Formula	Space group	Functional	Heat of formation [eV per atom]
In4SnSb2Se	Aem2	PET-OMAD-S (machine-learned potential)	-0.1